According to r²SCAN, Heusler LiAg2Sn has a ρ_calc of 7.82 g cm⁻³, a decomposition energy (negative if stable) of 9 meV/atom, a crystal binding energy relative to isolated atoms of 2.84 eV/atom and a Fermi-level density of states of 0.23 per eV per atom.